First-principles data

Cs16OF15 [R-3m]
functional: r²SCAN
remark: the magnetic order is undecided
maximum local moment m_max: 0.94 μB
magnetic polarization J: 0.02 T
energy of the lowest non-ferromagnetic order relative to the ferromagnetic state: 0.0 meV per magnetic atom

V72MnGe23N24 [Fmm2]
functional: r²SCAN
remark: the magnetic order is undecided
maximum local moment m_max: 3.06 μB
magnetic polarization J: 0.01 T
absolute spin polarisation at the Fermi level: 3 %

Mn13Si3 [P4mm]
functional: r²SCAN
remark: the magnetic order is undecided
maximum local moment m_max: 3.63 μB
magnetic polarization J: 0.00 T
absolute spin polarisation at the Fermi level: 0.00 %

orthorhombic FeTi2O5 [Cmcm]
functional: r2SCAN+U
maximum local moment m_max: 3.40 μB
magnetic polarization J: 0.00 T
energy of the lowest non-ferromagnetic order relative to the ferromagnetic state: -13 meV per magnetic atom

CoTiAs2O6 [C2/c]
functional: r2SCAN+U
maximum local moment m_max: 2.56 μB
magnetic polarization J: 0.00 T
energy of the lowest non-ferromagnetic order relative to the ferromagnetic state: -3 meV per magnetic atom

inverse trirutile Cr2WO6 [P42/mnm]
functional: r2SCAN+rVV10
maximum local moment m_max: 2.34 μB
magnetic polarization J: 0.00 T
energy of the lowest non-ferromagnetic order relative to the ferromagnetic state: -24 meV per magnetic atom
measured: ordered moment = 2.14 μB (for Cr, 4.2 K)

Nd3Fe3Sc2O12 [Ia-3d]
functional: r2SCAN+U
remark: 4f moments left out
maximum local moment m_max: 3.78 μB
magnetic polarization J: 0.00 T
energy of the lowest non-ferromagnetic order relative to the ferromagnetic state: -14 meV per magnetic atom

monoclinic ZrV3O9 [Cc]
functional: r2SCAN+U
remark: the magnetic order is undecided
maximum local moment m_max: 0.58 μB
magnetic polarization J: 0.05 T
energy of the lowest non-ferromagnetic order relative to the ferromagnetic state: 0.0 meV per magnetic atom

rhombohedral Ag4Mn3O8 [R32]
functional: r2SCAN+U
maximum local moment m_max: 2.67 μB
magnetic polarization J: 0.59 T
energy of the lowest non-ferromagnetic order relative to the ferromagnetic state: 5 meV per magnetic atom

triclinic La16YNi7Ir8O48 [P-1]
functional: r2SCAN+U
remark: the magnetic order is undecided
maximum local moment m_max: 1.68 μB
magnetic polarization J: 0.01 T
absolute spin polarisation at the Fermi level: 100 %
energy of the lowest non-ferromagnetic order relative to the ferromagnetic state: -7 meV per magnetic atom

orthorhombic Cr3C2 [Cmcm]
functional: r²SCAN
maximum local moment m_max: 1.16 μB
magnetic polarization J: 0.00 T
absolute spin polarisation at the Fermi level: 0.00 %
energy of the lowest non-ferromagnetic order relative to the ferromagnetic state: -62 meV per magnetic atom

Cu2MnTe2 [R-3m]
functional: r²SCAN
maximum local moment m_max: 4.28 μB
magnetic polarization J: 0.00 T
energy of the lowest non-ferromagnetic order relative to the ferromagnetic state: -38 meV per magnetic atom